Simulation summary

When AgGaTe4Zn2 (space group No. 121) is calculated with strained cells' levels (r2SCAN, without spin-orbit coupling), the valence-band deformation potential is 2.5 eV.

When Bi4In2Se9 (space group No. 165) is calculated with strained cells' levels (r2SCAN, without spin-orbit coupling), the valence-band deformation potential is 2.2 eV.

We ran strained cells' levels (r2SCAN, without spin-orbit coupling) on Sr5As2P6 (space group C2/m) (temperature: 600, bands: hse06, carriers: holes, doping: 19) and found that its valence-band deformation potential is 2.1 eV.

We ran strained cells' levels (r2SCAN, without spin-orbit coupling) on AlCd2CuTe4 (space group No. 121) and found that its valence-band deformation potential is 1.5 eV.

When CaZn2O3 (space group Cmc21) is calculated with strained cells' levels (r2SCAN, without spin-orbit coupling), the valence-band deformation potential is 0.6 eV.

We ran strained cells' levels (r2SCAN, without spin-orbit coupling) on O4Y2 (space group No. 12) and found that its valence-band deformation potential is 2.0 eV.

We ran strained cells' levels (r2SCAN, without spin-orbit coupling) on CuZn2GaTe4 (space group I-42m) and found that its valence-band deformation potential is 2.3 eV.

We ran strained cells' levels (r2SCAN, without spin-orbit coupling) on Se2TeY2 (space group No. 71) and found that its valence-band deformation potential is 2.1 eV.

We ran strained cells' levels (r2SCAN, without spin-orbit coupling) on CuAlSeS (space group Cc) (temperature: 600, bands: hse06, carriers: holes, doping: 19) and found that its valence-band deformation potential is 0.7 eV.

When SrCaTi2Ge2O10 (space group P21) is calculated with strained cells' levels (r2SCAN, without spin-orbit coupling), the valence-band deformation potential is 1.1 eV.

When In3AlP4 (space group P-43m) is calculated with strained cells' levels (r2SCAN, without spin-orbit coupling), the valence-band deformation potential is 1.7 eV.

When La2OSe2 (space group No. 14) is calculated with strained cells' levels (r2SCAN, without spin-orbit coupling), the valence-band deformation potential is 2.7 eV.

When GaLaSe2 (space group No. 6) is calculated with strained cells' levels (r2SCAN, without spin-orbit coupling), the valence-band deformation potential is 2.1 eV.

We ran strained cells' levels (r2SCAN, without spin-orbit coupling) on Ba3In2S4Te2 (space group No. 44) (temperature: 900, bands: hse06, carriers: holes, doping: 19) and found that its valence-band deformation potential is 1.9 eV.

We ran strained cells' levels (r2SCAN, without spin-orbit coupling) on K2Se4W (space group No. 62) and found that its valence-band deformation potential is 1.0 eV.

When CuIn2LiTe4 (space group No. 82) is calculated with strained cells' levels (r2SCAN, without spin-orbit coupling), the valence-band deformation potential is 1.2 eV.

We ran strained cells' levels (r2SCAN, without spin-orbit coupling) on ordered MgGeAs1.5P0.5 (space group No. 5) and found that its valence-band deformation potential is 1.7 eV.

When Bi2O2Se (space group No. 139) is calculated with strained cells' levels (r2SCAN, without spin-orbit coupling), the valence-band deformation potential is 4.4 eV.

When ordered CdTe0.25Se0.75 (space group No. 215) is calculated with strained cells' levels (r2SCAN, without spin-orbit coupling), the valence-band deformation potential is 1.9 eV.

When KCuZrS3 (space group Cmcm) is calculated with strained cells' levels (r2SCAN, without spin-orbit coupling), the valence-band deformation potential is 2.4 eV.

When AlCuHg2Te4 (space group No. 31) is calculated with strained cells' levels (r2SCAN, without spin-orbit coupling), the valence-band deformation potential is 2.3 eV.

When CuPt-ordered Ga0.5Al0.5As is calculated with strained cells' levels (r2SCAN, without spin-orbit coupling), the valence-band deformation potential is 2.8 eV.

We ran strained cells' levels (r2SCAN, without spin-orbit coupling) on ordered CdSe0.25S0.75 (space group No. 31) and found that its valence-band deformation potential is 1.6 eV.

When HgZnSeS (space group R3m) is calculated with strained cells' levels (r2SCAN, without spin-orbit coupling), the valence-band deformation potential is 2.7 eV.